{"compound": "Na₂RhF₅", "space_group": "No. 63", "method": "DFT-r2SCAN", "formation energy [eV/atom]": -2.40}
{"compound": "La₂SbTe", "space_group": "No. 59", "method": "r2SCAN+rVV10", "formation energy [eV/atom]": -1.72}
{"compound": "RbAgPuBr₆", "space_group": "No. 163", "method": "r2SCAN+U", "formation energy [eV/atom]": -1.44}
{"compound": "ordered PtIn₀.₅Al₀.₅", "space_group": "No. 47", "method": "DFT-r2SCAN", "formation energy [eV/atom]": -0.77}
{"compound": "Sr₃Y₃MgS₈", "space_group": "No. 166", "method": "r2SCAN+rVV10", "formation energy [eV/atom]": -2.31}
{"compound": "Sc₅Hf", "space_group": "No. 12", "method": "DFT-r2SCAN", "formation energy [eV/atom]": 0.10}
{"compound": "C₁₄H₁₄Sn", "space_group": "No. 2", "method": "r2SCAN+rVV10", "formation energy [eV/atom]": 0.02}
{"compound": "NiCuSb2", "space_group": "P-3m1", "method": "DFT-r2SCAN", "formation energy [eV/atom]": -0.13}
{"compound": "BaCu₃Ge₂", "space_group": "No. 12", "method": "DFT-r2SCAN", "formation energy [eV/atom]": -0.26}
{"compound": "V3W6Mo2", "space_group": "C2/m", "method": "DFT-r2SCAN", "formation energy [eV/atom]": -0.09}
{"compound": "Mg₂Ir₃Ga₂", "space_group": "No. 166", "method": "DFT-r2SCAN", "formation energy [eV/atom]": -0.43}
{"compound": "KAcSiS4", "space_group": "P21/m", "method": "r2SCAN+rVV10", "formation energy [eV/atom]": -1.73}
{"compound": "NaCaCeF₆", "space_group": "No. 143", "method": "r2SCAN+U", "formation energy [eV/atom]": -4.08}
{"compound": "Ni₁₃Zn₃", "space_group": "No. 38", "method": "DFT-r2SCAN", "formation energy [eV/atom]": -0.07}
{"compound": "WNi₄Pt₄", "space_group": "No. 139", "method": "DFT-r2SCAN", "formation energy [eV/atom]": -0.09}
{"compound": "hexagonal rhenium diboride", "space_group": "No. 194", "method": "DFT-r2SCAN", "formation energy [eV/atom]": -0.46}